optB88-vdW//rev-vdW-DF2 run on HCOOH* → HCOO* + H* on Mo(110) already carrying 2.9 × 10¹⁴ (CH3)3CN/cm², periodic surface cell of 1.75 square nanometres (remark: the same calculation in rev-vdW-DF2 missed its lab check on clean surfaces' barriers; any barrier to entering the layer is left out) finished: apparent activation energy relative to the gas-phase reactant = -0.84 eV
r2SCAN+rVV10//rev-vdW-DF2 run on step Ru(acac)3* → Ru(CH3C(O)CHC(CH2)O)(acac)2* + H* on the (0001) face of ruthenium precovered by 3.1 C2H5 adsorbates per nm², 1.59 nm² cell, acac: acetylacetonate (remark: the same calculation in rev-vdW-DF2 missed its lab check on clean surfaces' barriers; any barrier to entering the layer is left out) finished: apparent activation energy relative to the gas-phase reactant = -2.71 eV